Calculated properties

Formula, System, Functional, Remark, Result
TiN(100) (clean surface), "RuO4 adsorbed, lateral cell area: 1.16 nm²", transition-state theory on rev-vdW-DF2//r2SCAN+rVV10, not checked against measurements; the adsorbed molecule has a nearly broken bond, "Arrhenius activation energy of molecular desorption at 250 °C 7.20 eV; lg(k_des/s⁻¹), molecular desorption, T = 150 °C -68.4; lg(k_des/s⁻¹), molecular desorption, T = 250 °C -51.9; lg(k_des/s⁻¹), molecular desorption, T = 350 °C -40.8; lg(k_des/s⁻¹), molecular desorption, T = 450 °C -32.8"
bare Mo(110), "MoOCl4 adsorbed on a full inhibitor layer of acetic acid (bound by AcOH → C2H3O* + O* + ½ H2; 3.9 per nm²), less one molecule per cell,, 1.54 nm² cell", transition-state theory on optB88-vdW//r2SCAN+rVV10, not checked against measurements; with estimated vibrations, "Arrhenius activation energy of molecular desorption at 400 °C 3.07 eV; lg(k_des/s⁻¹), molecular desorption, T = 250 °C -12.1; lg(k_des/s⁻¹), molecular desorption, T = 400 °C -5.4; lg(k_des/s⁻¹), molecular desorption, T = 550 °C -1.3"
bare Ru(0001) surface, "tris(dimethylamino)silane adsorbed on a full inhibitor layer of (dimethylamino)trimethylsilane (bound by SiMe3(NMe2) → SiC5H14N* + ½ H2; 1.9 per nm²), less one molecule per cell,, lateral cell area: 1.57 nm²", transition-state theory on r2SCAN+rVV10, not checked against measurements; with estimated vibrations, "Arrhenius activation energy of molecular desorption at 250 °C 1.57 eV; log10 of the attempt frequency for molecular desorption in s⁻¹ at 250 °C 21.0; lg(k_des/s⁻¹), molecular desorption, T = 150 °C 2.3; lg(k_des/s⁻¹), molecular desorption, T = 250 °C 5.9; lg(k_des/s⁻¹), molecular desorption, T = 350 °C 8.3"
bare W(110) surface, "bis(ethylbenzene)molybdenum adsorbed on a full inhibitor layer of (dimethylamino)trimethylsilane (bound by SiMe3(NMe2) → SiC5H14N* + ½ H2; 2.0 per nm²), lateral cell area: 1.48 nm²", transition-state theory on optB88-vdW//r2SCAN+rVV10, not checked against measurements; a structure isn't fully relaxed; with estimated vibrations, "Arrhenius activation energy of molecular desorption at 250 °C 0.89 eV; lg(k_des/s⁻¹), molecular desorption, T = 150 °C 7.9; lg(k_des/s⁻¹), molecular desorption, T = 250 °C 9.9; lg(k_des/s⁻¹), molecular desorption, T = 350 °C 11.3"
amorphous SiO2 with 4.1 OH per 100 Å² of surface, "HfCl4 adsorbed on a full inhibitor layer of tris(dimethylamino)(methyl)silane (bound by SiMe(NMe2)3 + H* → SiC5H15N2* + C2H7N; 1.4 per nm²), lateral cell area: 1.45 nm²", transition-state theory on r2SCAN+rVV10, not checked against measurements; one patch of a glass that a learned potential made; the slab has a lower form; with estimated vibrations, "Arrhenius activation energy of molecular desorption at 250 °C 0.81 eV; log10 of the attempt frequency for molecular desorption in s⁻¹ at 250 °C 17.2; lg(k_des/s⁻¹), molecular desorption, T = 150 °C 7.6; lg(k_des/s⁻¹), molecular desorption, T = 250 °C 9.4; lg(k_des/s⁻¹), molecular desorption, T = 350 °C 10.7"
amorphous Al2O3 with 7.2 F per nm², "MoO2Cl2 adsorbed on a full inhibitor layer of aniline (bound by aniline → aniline*; 0.9 per nm²), 1.11 nm² cell", transition-state theory on HSE06-D3(BJ)//r2SCAN+rVV10, not checked against measurements; one patch of a glass that a learned potential made; the slab has a lower form; with estimated vibrations, "Arrhenius activation energy of molecular desorption at 400 °C 1.01 eV; lg(k_des/s⁻¹), molecular desorption, T = 250 °C 7.4; lg(k_des/s⁻¹), molecular desorption, T = 400 °C 9.6; lg(k_des/s⁻¹), molecular desorption, T = 550 °C 11.0"
amorphous HfO2 with 6.7 OH per 100 Å² of surface, "MoCl5 adsorbed on a full inhibitor layer of ethanol (bound by EtOH + OH* → C2H5O* + H2O; 5.9 per nm²), less one molecule per cell,, lateral cell area: 1.19 nm²", transition-state theory on HSE06-D3(BJ)//r2SCAN+rVV10, "not checked against measurements; its electronic state is in doubt; one patch of a glass that a learned potential made; the adsorbed precursor has a lower state, perhaps behind a barrier; with estimated vibrations", "Arrhenius activation energy of molecular desorption at 400 °C 0.63 eV; lg(k_des/s⁻¹), molecular desorption, T = 250 °C 10.5; lg(k_des/s⁻¹), molecular desorption, T = 400 °C 11.8; lg(k_des/s⁻¹), molecular desorption, T = 550 °C 12.7"
β-Si3N4(0001) with surface group densities of 6.0 nm⁻² (OH) and 6.0 nm⁻² (NH), "MoO2Cl2 adsorbed on a full inhibitor layer of bis(dimethylamino)dimethylsilane (bound by SiMe2(NMe2)2 + H* → SiC4H12N* + C2H7N; 2.0 per nm²), less one molecule per cell,, lateral cell area: 1.50 nm²", transition-state theory on rev-vdW-DF2//r2SCAN+rVV10, not checked against measurements; the slab has a lower form; with estimated vibrations, "Arrhenius activation energy of molecular desorption at 400 °C 0.75 eV; lg(k_des/s⁻¹), molecular desorption, T = 250 °C 9.9; lg(k_des/s⁻¹), molecular desorption, T = 400 °C 11.5; lg(k_des/s⁻¹), molecular desorption, T = 550 °C 12.5"